First-principles data

L12 PtFe3 by BEEF-vdW => D(E) averaged from about 0.4 eV below to about 0.4 eV above EF 1.091 states/eV per atom, spin polarization P close to the Fermi level -60.98 %, largest local spin magnetic moment μ_spin 2.763 μB [observed: ordered moment 2.7 μB (ordered fcc, for Fe)]
ordered Hf0.5Zr1.5VN3 (P-1, no. 2) by rev-vdW-DF2 => D(E) averaged from about 0.4 eV below to about 0.4 eV above EF 0.478 states/eV per atom
CrB-type manganese monoboride, chromium dopant on a manganese site, 1 out of 12 by GGA-PBEsol => D(E) averaged from about 0.4 eV below to about 0.4 eV above EF 0.716 states/eV per atom, spin polarization P close to the Fermi level 27.38 %, total spin magnetic moment of the cell 17.63 μB, largest local spin magnetic moment μ_spin 1.677 μB
MnCuIn2S4 (I-42m, no. 121) by vdW-DF2 => D(E) averaged from about 0.4 eV below to about 0.4 eV above EF 0.356 states/eV per atom, spin polarization P close to the Fermi level -54.18 %, largest local spin magnetic moment μ_spin 4.209 μB
Mg2BaGe2 (I4/mmm, no. 139), lithium dopant on a magnesium site, 1 out of 10 by MS2 => D(E) averaged from about 0.4 eV below to about 0.4 eV above EF 0.260 states/eV per atom
Al3PdCa2 (R-3m, no. 166), indium dopant on an aluminum site, 1 out of 12 by BEEF-vdW => D(E) averaged from about 0.4 eV below to about 0.4 eV above EF 0.487 states/eV per atom
NbWMoCo5 (Amm2) by HSE => D(E) averaged from about 0.4 eV below to about 0.4 eV above EF 0.444 states/eV per atom, spin polarization P close to the Fermi level 3.71 %, largest local spin magnetic moment μ_spin 1.857 μB
ScFe6Ge4 (R-3m) by r²SCAN (remark: not the ground state) => D(E) averaged from about 0.4 eV below to about 0.4 eV above EF 0.489 states/eV per atom, spin polarization P close to the Fermi level -21.55 %, largest local spin magnetic moment μ_spin 2.776 μB